Simulation summary

Compound; Symmetry; Theory; Remark; Mixing energy relative to CaPt3Al2 and CaAu3Al2 in the P6/mmm structure [meV atom⁻¹]
orthorhombic Ca2Pt3Au3Al4; #65; r²SCAN+D3(BJ)-ATM; doubtful: the cell and its end members may not have kept one structure; 23.13